Computed values

rhombohedral francium rubidium silver antimonide FrRb$_{2}$Ag$_{3}$Sb$_{2}$ (R-3m, no. 166) / r2SCAN / lowest zone-centre optic mode frequency (negative when imaginary) 34.45 1/cm
SrCaCo8Sn4 (I422) / r2SCAN / mean atomic volume 17.6 A^3/atom
tetragonal nickel copper phosphide Ni$_{5}$CuP (P4/mmm, no. 123) / HSE06 / average DOS within approximately ±0.2 eV of the Fermi level 0.440 states/eV per atom
hexagonal Nb-Mo-Ir compound NbMoIr$_{6}$ (P-6m2, no. 187), +1.6% uniaxial strain along [1-100] / PBEsol / strain energy E$_{s}$ 6.026 meV per atom / uniaxial stress (+ tensile, − compressive) 8.379 GPa